1. CsKAg2F6 (I422): LAK (remark: doubtful: it includes the strain energy of another functional's geometry) formation energy referenced to the I4/mcm phases of CsAgF3 and KAgF3 5.586 meV per atom